Calculated properties

Compound	Space group	System	Theory	Remark	Hole eff. mass (directional harmonic avg.) [mₑ]
Ca5OTe4	I4/mmm	-	LAK	-	0.392
Mg3Pb5Se2Te6	Cm	-	LDA	-	0.588
cadmium(II) fluoride (CdF2)	P42/mnm	+1.2% (001) biaxial strain	PBE	doubtful	1.553
GaIn2P3	C2221	-	PBE	-	0.183